Calculations on Cs4TeBrCl (I4mm) with r2SCAN+rVV10 yield an E_form of -1.76 eV per atom.
Calculations on CsAg2BS3 (Pmmn) with r2SCAN meta-GGA yield an E_form of -0.62 eV per atom.
Calculations on NaSiBO4 (Pna21) (no spin) with r2SCAN meta-GGA yield an E_form of -2.70 eV per atom.
Calculations on Th2AsON (Cmme) with HSE06 hybrid DFT yield an E_form of -2.42 eV per atom.
Calculations on CsRu2O5F (I41md) with r2SCAN meta-GGA yield an E_form of -1.48 eV per atom.
With r2SCAN+rVV10, we obtain for RbAlMoI7 (rubidium aluminum molybdenum iodide) (P21) an E_form of -0.80 eV per atom.
Calculations on Na4TlI3Br2 (C2/m) with r2SCAN+rVV10 yield an E_form of -1.41 eV per atom.
Calculations on CsRb3Cl4 (cesium rubidium chloride) (P4/mmm) with r2SCAN+rVV10 yield an E_form of -2.29 eV per atom.
With r2SCAN+rVV10, we obtain for Cs2KTlBr6 (Fm-3m) an E_form of -1.47 eV per atom.
With r2SCAN meta-GGA, we obtain for Hf2InC MAX phase (P63/mmc) an E_form of -0.82 eV per atom.
Calculations on Mg6As2O11 (P-1) with DFT (PBE) yield an E_form of -2.12 eV per atom.
Calculations on ThZrCl8 (thorium zirconium chloride) (I-4m2) with r2SCAN+rVV10 yield an E_form of -2.32 eV per atom.
With r2SCAN meta-GGA, we obtain for Rb2K4S3 (rubidium potassium sulfide) (C2/m) an E_form of -1.24 eV per atom.
With r2SCAN+rVV10, we obtain for K3AsTe4 (Pnma) an E_form of -0.74 eV per atom.
With r2SCAN meta-GGA, we obtain for CsYMo2O8 (cesium yttrium molybdenum oxide) (P-3m1) an E_form of -2.62 eV per atom.
Calculations on RbFeF4 (rubidium iron fluoride) (P-6m2) with r2SCAN+U yield an E_form of -2.75 eV per atom.
Calculations on ScCuSi (scandium copper silicide) (P-6m2) with r2SCAN meta-GGA yield an E_form of -0.65 eV per atom.
Calculations on Tl3FeCl5 (thallium iron chloride) (Cmcm) with r2SCAN+U+rVV10 yield an E_form of -1.14 eV per atom.
Calculations on LiNbO3 (lithium niobium oxide) (R-3) with HSE06 hybrid DFT yield an E_form of -2.59 eV per atom. When LiNbO3 (hexagonal, R3c) is measured, the formation enthalpy is -1365.2 kJ/mol (298 K).
With r2SCAN meta-GGA, we obtain for EuIr4Ge2 (europium iridium germanide) (Cmmm) an E_form of -0.43 eV per atom.
Calculations on skutterudite Co2Ge3Te3 (R-3) with r2SCAN meta-GGA yield an E_form of -0.15 eV per atom.
Calculations on CdMn3O6 (cadmium manganese oxide) (R-3) with r2SCAN+U yield an E_form of -1.83 eV per atom.
Calculations on B2C3N2 (P-6) with DFT (PBE) yield an E_form of -0.52 eV per atom.
With r2SCAN meta-GGA, we obtain for Gd3Sc2S7 (C2/m) an E_form of -2.30 eV per atom.
With r2SCAN meta-GGA, we obtain for LiRuWO6 (P-31c) an E_form of -1.80 eV per atom.
With r2SCAN meta-GGA, we obtain for La3HfSb5 (lanthanum hafnium antimonide) (P63/mcm) an E_form of -1.20 eV per atom.
With r2SCAN meta-GGA, we obtain for Cs2Rb2PtAg2 (I212121) an E_form of 0.08 eV per atom.
Calculations on NaLaS2 (sodium lanthanum sulfide) (I41/amd) with r2SCAN+rVV10 yield an E_form of -2.13 eV per atom.
Calculations on Na2S (sodium sulfide) (P42/mnm) with r2SCAN meta-GGA yield an E_form of -1.17 eV per atom. Measurements on Na2S (Fm-3m) find a formation enthalpy of -89.8 kcal/mol (291 K).
Calculations on Na2ZnGeO4 (Pc) with DFT (PBE) yield an E_form of -1.71 eV per atom.
Calculations on TiMn2Ge2 (I4/mmm) with DFT (PBE) yield an E_form of -0.17 eV per atom.
Calculations on CsVTeO6 (Imma) with r2SCAN+U yield an E_form of -1.85 eV per atom.